DFT results

An O vacancy (charge 0; 2.2 Å into the amorphous SiO2 from the SiO2/HfO2 interface nearest the channel's upper face; nearest its centre are Si at 1.3 Å, Hf at 1.9 Å and O at 2.6 Å) in a stack of Si(110)/SiO2/HfO2 stack was studied in PBEsol on HSE06 geometries (remark: atoms' shifts narrowly missed their lab check; one small model of the interface), where its defect-induced Si 2p BE shift without final-state effects (one atom 3.9 Å from the defect center, lower signed value of the 2 site types there) equals -0.17 eV and its initial-state Si 2p BE shift due to the defect for the atom with the higher of 2 distinct values 3.9 Å from its center equals 0.05 eV.
Within PBEsol on HSE06 geometries, an O vacancy (charge -2; 2.0 Å into the amorphous SiO2 from the interface; nearest its centre are Si at 1.1 Å, Si at 1.5 Å and O at 2.1 Å) in a stack of SiO2 on 4H-SiC(11-20) (remark: atoms' shifts narrowly missed their lab check; one small model of the interface; its carriers may lie in a trap of the stack's own; the defect has rebonded away from its first site) is found to have a change in initial-state Si 2p binding energy caused by the defect at one atom 1.1 Å from its centre of -2.25 eV, a change in initial-state Si 2p binding energy caused by the defect at one atom 1.5 Å from its centre of -1.22 eV, a change in initial-state O 1s binding energy caused by the defect at one atom 2.1 Å from its centre of -2.48 eV, a change in initial-state O 1s binding energy caused by the defect at one atom 2.2 Å from its centre of -3.08 eV, a defect-induced O 1s BE shift without final-state effects (one atom 2.5 Å from the defect center, lower signed value of the 2 site types there) of -1.21 eV and an initial-state O 1s BE shift due to the defect for the atom with the higher of 2 distinct values 2.5 Å from its center of -0.65 eV.
A Si vacancy (charge -2; 3.4 Å into the Si from the interface; nearest its centre are Si at 0.8 Å, Si at 2.1 Å and Si at 2.2 Å) in a stack of SiO2 film on the Si(001) substrate in model 3 was studied in PBEsol on HSE06 geometries (remark: atoms' shifts narrowly missed their lab check; one small model of the interface), where its defect-induced ΔEB(Si 2p) (initial state, one atom 3.8 Å from the defect center, highest of 3 distinct values there) equals -0.57 eV, its change in initial-state O 1s binding energy caused by the defect at one atom 4.0 Å from its centre equals -0.90 eV and its change in initial-state Si 2p binding energy caused by the defect at one atom 4.0 Å from its centre equals -0.63 eV.
A Si dangling bond (backed by three N) with Sb in place of the Si (charge 0; 6.6 Å into the amorphous Si3N4 from the interface; nearest its centre are Sb at 0.0 Å, N at 2.1 Å and N at 2.1 Å) in a stack of SiO2/Si3N4 was studied in PBEsol on HSE06 geometries (remark: atoms' shifts narrowly missed their lab check; one small model of the interface), where its initial-state Si 2p BE shift due to the defect for the atom with the higher of 2 distinct values 3.5 Å from its center equals 0.11 eV, its defect-induced N 1s BE shift without final-state effects (one atom 3.6 Å from the defect center, lower signed value of the 2 site types there) equals -0.05 eV and its initial-state N 1s BE shift due to the defect for the atom with the higher of 2 distinct values 3.6 Å from its center equals 0.14 eV.